Simulation summary

1. FeSe [P63/mmc, hexagonal], -0.75% uniaxial deformation along [1-100]: CHGNet 0.3.0 (machine-learned potential) strain energy 0.166 meV atom⁻¹, uniaxial tensile stress (negative in compression) -0.515 GPa
2. rutile SnO2, biaxially strained by +1.2% in the (110) plane: PBEsol strain energy 5.194 meV atom⁻¹, mean in-plane normal stress in the tension-positive convention 5.832 GPa
3. ferroelectric LiTaO3 [R3c], +0.5% uniaxial strain along [11-20]: PBEsol strain energy 0.098 meV atom⁻¹, uniaxial tensile stress (negative in compression) 1.014 GPa
4. beta-quartz SiO2, +1.5% strain along [1-100], no Poisson relaxation: BKS (force field) strain energy 2.299 meV atom⁻¹, uniaxial tensile stress (negative in compression) 3.553 GPa
5. chalcopyrite AgGaSe2 [I-42d, tetragonal], +0.8% uniaxial deformation along [100]: PBEsol strain energy 0.166 meV atom⁻¹, uniaxial tensile stress (negative in compression) 0.286 GPa
6. ordered In0.4Ga0.6P [R3m, rhombohedral], -2.25% biaxial strain in (0001), no Poisson relaxation: GFN1-xTB (tight binding) strain energy 13.20 meV atom⁻¹, mean in-plane normal stress in the tension-positive convention -4.186 GPa
7. Ta2NbN3 [Imm2], -0.75% uniaxial strain along [010]: PET-MAD-S 1.6 (machine-learned potential) strain energy 1.207 meV atom⁻¹, uniaxial tensile stress (negative in compression) -4.924 GPa
8. Sn2GeSiO8 [I-4, tetragonal], biaxially strained by +1.5% in the (100) plane: rigid-ion Morse (force field) strain energy 1.504 meV atom⁻¹, mean in-plane normal stress in the tension-positive convention 2.319 GPa
9. AlTaSe2Te2, two-dimensional (2D) nanosheet, uniaxially strained by +3% along a shortest lattice vector: SevenNet-l3i5 (machine-learned potential) (remark: doubtful: it relaxed to a cell whose proportions differ from the given one's by over 8%) strain energy 3.499 meV atom⁻¹, uniaxial stress (tension positive) 0.895 N/m
10. hcp Tc, +2.4% uniaxial deformation along [1-100]: PBEsol (remark: doubtful) strain energy 8.676 meV atom⁻¹
11. BiSb3Se2Te4 [R3m, rhombohedral], biaxially strained by -1.5% in the (0001) plane: PET-OMat-S+D3(BJ) (machine-learned potential) strain energy 2.459 meV atom⁻¹, mean in-plane normal stress in the tension-positive convention -0.879 GPa
12. ordered WSe0.25S1.75 [Cm, monoclinic], biaxially strained by -2.4% in the (100) plane: PET-OMat-S+D3(BJ) (machine-learned potential) strain energy 17.95 meV atom⁻¹, mean in-plane normal stress in the tension-positive convention -6.992 GPa
13. CaCl2, two-dimensional (2D) nanosheet, +3% in-plane uniaxial strain perpendicular to the shortest lattice vector: PBEsol strain energy 3.162 meV atom⁻¹, uniaxial stress (tension positive) 0.713 N/m
14. PtNi3Si4 [Pm, monoclinic], biaxially strained by +1.2% in the (010) plane: MACE-MPA-0 (machine-learned potential) strain energy 1.724 meV atom⁻¹, mean in-plane normal stress in the tension-positive convention 1.767 GPa
15. ordered Bi2Se1.5Te1.5 [Pm, monoclinic], biaxially strained by +0.5% in the (001) plane: SevenNet-0+D3(BJ) (machine-learned potential) strain energy 0.208 meV atom⁻¹, mean in-plane normal stress in the tension-positive convention 0.218 GPa
16. Pb3Sn3STe5 [Pmmm, orthorhombic], +0.75% uniaxial deformation along [001]: r2SCAN strain energy 0.292 meV atom⁻¹, uniaxial tensile stress (negative in compression) 0.398 GPa
17. Hg4SSeTe2 [P3m1, trigonal], +1.6% uniaxial deformation along [0001]: Stillinger-Weber (force field) strain energy 1.277 meV atom⁻¹, uniaxial tensile stress (negative in compression) 0.861 GPa
18. TlGaS2, two-dimensional (2D) nanosheet, -1% equibiaxial in-plane strain: LDA strain energy 1.913 meV atom⁻¹, mean normal membrane stress (tension positive) -0.937 N/m
19. GeTe, two-dimensional (2D) nanosheet, +2% equibiaxial in-plane strain: PET-MAD-S 1.6 (machine-learned potential) strain energy 4.882 meV atom⁻¹, mean normal membrane stress (tension positive) 0.776 N/m
20. WMoS2Se2 [Cm, monoclinic], +1.5% biaxial strain in (100), no Poisson relaxation: PET-OMAD-S+D3(BJ) (machine-learned potential) strain energy 6.984 meV atom⁻¹, mean in-plane normal stress in the tension-positive convention 4.115 GPa
21. Ti8Al4CN3 [P-3m1, trigonal], biaxially strained by -0.75% in the (10-10) plane: PET-OMat-S (machine-learned potential) strain energy 1.521 meV atom⁻¹, mean in-plane normal stress in the tension-positive convention -2.477 GPa
22. tetragonal BaTiO3 [P4mm], +2% uniaxial strain along [100], other dimensions held: PBEsol strain energy 4.507 meV atom⁻¹, uniaxial tensile stress (negative in compression) 5.517 GPa
23. hexagonal La2O2S [P-3m1, trigonal], +6.75% shear deformation between [11-20] and [1-100]: MACE-MPA-0 (machine-learned potential) strain energy 11.13 meV atom⁻¹, shear stress 2.668 GPa
24. Cu3Zn2 [R-3m, rhombohedral], biaxially strained by +4.5% in the (0001) plane: PET-OMAD-S (machine-learned potential) strain energy 26.87 meV atom⁻¹, mean in-plane normal stress in the tension-positive convention 7.145 GPa
25. AuIn4 [Ccce], +1.5% shear strain between [001] and [010]: MACE-MPA-0 (machine-learned potential) strain energy 0.046 meV atom⁻¹, shear stress 0.037 GPa
26. Al4TeSe2S [P3m1, trigonal], biaxially strained by +1.5% in the (0001) plane: PBE+D2 strain energy 3.910 meV atom⁻¹, mean in-plane normal stress in the tension-positive convention 1.620 GPa
27. ordered Sn0.5Ge0.1Si0.4 [R3m, rhombohedral], biaxially strained by +1% in the (11-20) plane: PET-MAD-S 1.6 (machine-learned potential) strain energy 1.730 meV atom⁻¹, mean in-plane normal stress in the tension-positive convention 1.025 GPa
28. ScInAlN3 [P3m1], +2% biaxial strain in the (0001) plane: PBEsol strain energy 12.30 meV atom⁻¹, mean in-plane normal stress in the tension-positive convention 9.113 GPa
29. Co4Hf4Ge7 [I4/mmm, tetragonal], biaxially strained by -1% in the (001) plane: PBE strain energy 3.523 meV atom⁻¹, mean in-plane normal stress in the tension-positive convention -3.779 GPa
30. B1 LaAs, biaxially strained by +3% in the (001) plane: vdW-DF-cx strain energy 26.33 meV atom⁻¹, mean in-plane normal stress in the tension-positive convention 4.461 GPa
31. CuO, two-dimensional (2D) nanosheet, +1.2% in-plane uniaxial strain perpendicular to the shortest lattice vector: MACE-MPA-0 (machine-learned potential) (remark: doubtful) strain energy 1.236 meV atom⁻¹, uniaxial stress (tension positive) 0.862 N/m
32. In4AlP3As2 [R3m, rhombohedral], -2.4% biaxial strain in (0001), no Poisson relaxation: GFN1-xTB (tight binding) strain energy 14.42 meV atom⁻¹, mean in-plane normal stress in the tension-positive convention -3.956 GPa